With transition-state theory on optB88-vdW//r²SCAN+rVV10, we obtain for the reaction [CHO2]* + Ru(EtCp)2 → EtCp* + [CHO2]Ru(EtCp) (Ru(EtCp)2 = bis(ethylcyclopentadienyl)ruthenium) at a full inhibitor layer of HCOOH (bound by HCOOH + OH* → CHO2* + H2O; 4.1 per nm²), less one molecule per cell, on amorphous SiO2 with 4.1×10¹⁴ OH/cm² (10 Pa gas pressure, 1.45 nm² cell) (remark: not checked against measurements; from a constrained structure, not a true saddle; one patch of a glass that a learned potential made; the constraint may raise the top; the slab has a lower form; with estimated vibrations) a log10 of the first-order rate constant for reaction of the adsorbed species, in s⁻¹, at 250 °C of -20.9.
With transition-state theory on rev-vdW-DF2//r²SCAN+rVV10, we obtain for the reaction Mo(CO)6 → MoC6O6(NH2)* (in which the surface's Si-N bond parts, with what it took from the surface in brackets) at a full inhibitor layer of butylamine (bound by BuNH2 → C4H11N*; 1.7 per nm²) on a-Si3N4 surface bearing 4.3 NH2 groups and 4.3 NH groups per nm² (10 Pa gas pressure, 1.16 nm² cell) (remark: not checked against measurements; its edge-sharing tetrahedra may be unusually reactive; one patch of a glass that a learned potential made; the slab has a lower form; with estimated vibrations) a log10 of the first-order rate constant for reaction of the adsorbed species, in s⁻¹, at 250 °C of -0.4.
Calculations on the reaction [C2H3O2]* + HfCp2Me2 → Me* + [C2H3O2]Hf(C5H5)2Me* (HfCp2Me2 = bis(cyclopentadienyl)dimethylhafnium) at a full inhibitor layer of acetic acid (bound by AcOH + OH* → C2H3O2* + H2O; 6.7 per nm²), less one molecule per cell, on amorphous HfO2 with 6.7×10¹⁴ OH/cm² (10 Pa gas pressure, 1.19 nm² cell) with transition-state theory on ωB97M-V//r²SCAN+rVV10 (remark: not checked against measurements; an unconfirmed saddle; one patch of a glass that a learned potential made; with estimated vibrations) yield a log10 of the first-order rate constant for reaction of the adsorbed species, in s⁻¹, at 250 °C of -3.0.